When a free-standing (111) slab of monoclinic (P21/c) Hf0.5Zr0.5O2 with 5 cation layers (Hf and Zr planes interleaved one by one, 2×1 periodic cell, both faces bare) is calculated with r2SCAN+rVV10 (remark: the same calculation in HSE06 missed its lab check; the k-mesh can miss a band edge), the ionization energy from the bulk VBM averaged over both surfaces is 7.28 eV. We ran one-shot HSE06 on r2SCAN+rVV10 orbitals and geometries on an isolated slab with 5 metal-atom layers built from bulk P42/nmc ZrO2 in the (101) orientation (indexed using lattice parameters 3.6, 3.6 and 5.2 Å, applied biaxial strain of -3%, nothing adsorbed) (remark: not checked against measurements; the k-mesh can miss a band edge) and found that its average ionization potential of the two surfaces is 8.20 eV, its Eea averaged over the two sides is 2.62 eV and its calculated energy band gap (counting any surface states) is 5.58 eV. We ran one-shot HSE06 on r2SCAN+rVV10 orbitals and geometries on a free-standing (-101) film of 8 cation layers cut from monoclinic (P21/c) HfO2 (with 1 × (O replaced by NH) on each face per 35 Å² cell) (remark: this method missed its lab check; sensitive to the arrangement of H; the k-mesh can miss a band edge) and found that its ionization energy from the bulk VBM averaged over both surfaces is 7.14 eV. When a free-standing slab model of the anatase (I41/amd) TiO2 (101) surface containing 4 cation layers (2 adsorbed H2O per face in a 2×1 cell (39 Å²)) is calculated with one-shot HSE06 on r2SCAN+rVV10 orbitals and geometries (remark: not checked against measurements; sensitive to the arrangement of H; the k-mesh can miss a band edge), the average ionization potential of the two surfaces is 7.28 eV. When a (001) slab in vacuum with 4 cation layers cleaved from bulk θ-Al2O3 (space group C2/m) (pristine surface, indexed using lattice parameters 11.8, 2.9 and 5.6 Å) is calculated with HSE06 on r2SCAN+rVV10 geometries (remark: this method missed its lab check; it may have no barrier to the lower form; only metastable; the k-mesh can miss a band edge), the ionization energy from the bulk VBM averaged over both surfaces is 8.47 eV. We ran one-shot HSE06 on r2SCAN+rVV10 orbitals and geometries on a free-standing Hf0.5Zr0.5O2 slab (parent phase: polar orthorhombic Pca21, orientation: (001), cation layers: 6) (polar axis c, Hf and Zr in alternate planes, 1×2 cell, with 2 × (OH⁻ added on the positive face and H⁺ added on the negative face), doped with 2 La for Hf and 1 O vacancy per 53 Å² cell, dopants in the outermost cation layer at the polarization's positive face) (remark: not checked against measurements; includes a lasting rearrangement of the host; sensitive to the arrangement of H; the k-mesh can miss a band edge) and found that its ionization energy I at the face with positive polarization charge is 6.80 eV, its ionization energy (IE) at the face with negative polarization charge is 6.19 eV, its χ (P⁺ surface) is 1.93 eV, its electron affinity (negative polarization face) is 1.31 eV and its calculated energy band gap (counting any surface states) is 4.87 eV. When a free-standing α-Ga2O3(0001) slab (corundum, R-3c) with 6 cation layers (hkl in the 5.0 × 5.0 × 13.4 Å cell setting, 1 H2O/22 Å² adsorbed on each face) is calculated with r2SCAN+rVV10 (remark: the same calculation in HSE06 missed its lab check; sensitive to the arrangement of H; the k-mesh can miss a band edge), the ionization energy from the bulk VBM averaged over both surfaces is 8.01 eV. We ran HSE06 on r2SCAN+rVV10 geometries on a free-standing (101) film of 3 cation layers cut from rutile (P42/mnm) GeO2 (bare) (remark: not checked against measurements; it may have no barrier to the lower form; only metastable; the k-mesh can miss a band edge) and found that its average ionization potential of the two surfaces is 8.53 eV, its Eea averaged over the two sides is 4.91 eV and its calculated energy band gap (counting any surface states) is 3.63 eV.